{"compound": "CH3I on Al/Co-terminated CoAl(110)", "method": "rev-vdW-DF2", "remark": "this method missed its lab check on binding energies", "ΔG of adsorption at 200 °C and a pressure of 10 Pa, harmonic adsorbate model [eV]": 0.12, "ΔG of adsorption at 300 °C and a pressure of 10 Pa, harmonic adsorbate model [eV]": 0.34, "ΔG of adsorption at 400 °C and a pressure of 10 Pa, harmonic adsorbate model [eV]": 0.57}
{"compound": "otherwise unpassivated Si(001)-(2×1)", "system": "reaction Br* + H* → HBr(g) (recombinative desorption) at the two atoms of one dimer (Si-Br and Ge-H), 2.36 nm² surface cell", "method": "RPBE//r²SCAN+rVV10", "remark": "r2SCAN+rVV10 missed its lab check on barriers; a lower path may exist; no saddle was found", "ΔE‡ [eV]": 1.87}
{"compound": "a-HfO2 (6.7 OH/nm²)", "system": "surface Hf atom (bonded to 6 O, and to Cl of the adsorbate; 3.2 Å below the adsorbate-free surface's top heavy atom) beside reacted SiCl4 (split into Cl3Si (on O) and Cl (on Hf)), adsorbed at an areal density of 0.84/nm²", "method": "r²SCAN ΔSCF on r²SCAN+rVV10 geometries", "remark": "its lab check passed, but had no case like this; one small patch, and a learned potential made the glass; its calibration, in a metal, may not carry over; other products may be lower; less sure for a transition metal in a compound", "Hf 4f7/2 core-level binding energy (CLBE, from the surface's pre-adsorption vacuum level, aligned to one measured peak) [eV]": 20.86}
{"compound": "gas-phase protolysis CoCp(CO)2 + N2H4 → Co(NH2NH)(CO)2 + CpH", "method": "ωB97M-V//ωB97X-D3(BJ)", "remark": "this method missed its lab check on activation energies", "enthalpy of activation at 298 K (singlet pathway, from separated reactants) [kJ/mol]": 156.8}
{"compound": "MoOCl(ads) → MoCl(ads) + O(ads) on hexagonal MoSi2(10-11) (Si termination)", "method": "rev-vdW-DF2", "remark": "this method puts whole depositions too far uphill", "energy of reaction with all species adsorbed separately [eV]": -0.01}
{"compound": "hexagonal GaN", "system": "complex of a Ga vacancy and a F substitutional on N (VGa–FN), μ_tot(q = +2) = 1 μB, μ_tot(q = +1) = 2 μB", "method": "HISS", "remark": "the spin is unsure; may be a broken-symmetry spin state", "mass-weighted displacement ΔQ between charge states +2 and +1 [amu^½ Å]": 1.96, "ΔR_max between charge states +2 and +1 [angstrom]": 0.17}
{"compound": "amorphous Ga-Zn oxide (Ga:Zn = 1:5)", "system": "O atom (bonded to 4 Zn; 3.98 Å from the defect) at an O vacancy (charge +2; the missing O was bonded to 1 Ga and 3 Zn; nearest metals Zn at 2.3 Å, Zn at 2.4 Å, Ga at 2.7 Å, Zn at 2.7 Å and Zn at 3.2 Å)", "method": "HSE06 on r²SCAN geometries", "remark": "such values missed their lab check; a learned potential made the glass; the sign means little, as η is near 1", "C_Q (e²qQ/h) of ¹⁷O [MHz]": 1.53}
{"compound": "dissociative ionization of gaseous ZnFI into ZnI + F⁺ + 2 e⁻ by electron impact", "method": "PBE0-D3(BJ)//ωB97X-D3(BJ)", "remark": "not checked against measurements", "thermochemical reaction threshold ΔE(0 K) [eV]": 22.35}